Simulation summary

[PBE] ordered Sc0.375Ga0.25Al0.375N (P3m1): volumetric mass density = 3.918 g/cm3, avg. NN distance r_NN = 1.967 Å, unit-cell parameter a = 3.291 Å, c-axis length = 21.12 Å, average distance from the Sc site to its 4 nearest neighbors = 2.062 Å
[PBEsol] Pb2SnTiO6 (I4mm): volumetric mass density = 8.698 g/cm3, avg. NN distance r_NN = 2.073 Å, unit-cell parameter a = 5.653 Å, c-axis length = 8.088 Å, average distance from the Sn site to its 6 nearest neighbors = 2.063 Å
[PBEsol] PdPtNi6 (Pmm2), ferromagnetic (100) planes stacked antiferromagnetically: volumetric mass density = 11.75 g/cm3, avg. NN distance r_NN = 2.487 Å
[PBE] ordered Ta0.5Nb0.5C (P-6): volumetric mass density = 10.10 g/cm3, avg. NN distance r_NN = 2.170 Å, unit-cell parameter a = 5.311 Å, c-axis length = 6.014 Å, average distance from the C site to its 5 nearest neighbors = 2.195 Å